* hexagonal La2O3 (P-3m1), Al on La's site next to a vacancy of O, charge -1, at a 4-fold site of O, C1 but nearly Cs symmetry: HSE06 at r2SCAN's lattice mean distance from Al to 3 O neighbours (for the defect's Al) 1.849 Å